DFT results

When a free-standing (010) film of 6 cation layers cut from polar orthorhombic (Pca21) Hf0.5Zr0.5O2 (polar axis c, Hf and Zr in alternate planes, 2×1 cell, bare, doped with 2 La for Hf and 1 O vacancy per 53 Å² cell, dopants in the second cation layer) is calculated with r2SCAN+rVV10 (remark: not checked against measurements; includes a move of the O vacancy to the surface), the mean effective coordination number of La is 7.25, the mean bond length of La is 2.455 Å, the mean Bader charge of La is 2.16 e, the shortest distance from La to La is 3.83 Å, the shortest distance from La to O vacancy is 4.05 Å and the mean change in the bond vectors far from the dopants is 0.15 Å.